Calculated properties

When CuCo2O4H (space group R-3m, #166) is calculated with r2SCAN+U, the calculated band gap is 1.89 eV.

We ran HSE06 on Ag2BeO4 (space group P4/nmm, #129) and found that its calculated band gap is 2.12 eV.

When LiSc12(NH)(NH2)5F30 (space group P1, #1) is calculated with r2SCAN, the calculated band gap is 3.61 eV.

When AlTiSbO6 (space group Pnc2) is calculated with HSE06, the calculated band gap is 4.04 eV.

We ran HSE06+D3 on MgS (space group R3m) and found that its calculated band gap is 3.72 eV.

When AcAsS (space group C2/m, #12) is calculated with HSE06, the calculated band gap is 0.99 eV.

When Lu16Ti15TeO56 (space group R-3m, #166) is calculated with r2SCAN, the calculated band gap is 1.28 eV.

When Ba8O7(O2) (space group R-3m, #166) is calculated with r2SCAN, the calculated band gap is 2.69 eV.